| formula | symmetry | case | theory | remark | result |
|---|---|---|---|---|---|
| yttrium platinum antimonide Y2Pt9Sb | P4/mmm | Lu replacing Y, 1 out of 4 | AM05 | doubtful: it includes the strain energy of another functional's geometry | energy of substitution -0.2 eV |
| BaZnAlSi2 | I-4m2 | neutral Si vacancy, 25-atom cell | optPBE-vdW | - | DOS within ~0.4 eV of EF 0.350 states/eV per atom |
| Cs2CuAuCl2Br4 | I4/mmm | (100) facet, 14.9 Å thick film | SCAN+rVV10 | - | conduction band minimum below the vacuum level 5.0 eV |
| Pt-Au-Al compound PtAuAl4 | P4/mmm | Cd replacing Al, 1 out of 16 | WC | doubtful: it includes the strain energy of another functional's geometry | energy of substitution 1.0 eV |